Computed values

Y on Mo's site beside a vacancy of Se in free-standing monolayer 2H-MoSe2 by hybrid DFT (HSE06) (remark: such sites, shapes and spins missed their lab check) => distance from the Y atom to its nearest neighbour, Se (charge +1) 2.71 Å, Bader charge of the Y atom (charge +1) 1.76 e, distance from the Y atom to its nearest neighbour, Se (charge 0) 2.73 Å, Bader charge of the Y atom (charge 0) 1.75 e, distance from the Y atom to its nearest neighbour, Se (charge -1) 2.71 Å, Bader charge of the Y atom (charge -1) 1.73 e